Task: estimate the r2SCAN+rVV10 result for a free-standing (101) film of 8 cation layers cut from polar orthorhombic (Pca21) Hf0.5Zr0.5O2 (polar axis c, Hf and Zr in alternate planes, with 3 × (O added as a peroxide) on each face per 37 Å² cell) (remark: not checked against measurements; includes the effect of the field from its faces' net charge).
Answer: excess stress per face along the cell's 5.04 Å edge (positive if tensile) -1.81 N/m, excess stress per face perpendicular to the cell's 5.04 Å edge (positive if tensile) 3.87 N/m and magnitude of the shear excess stress per face along the cell's 5.04 Å edge 0.62 N/m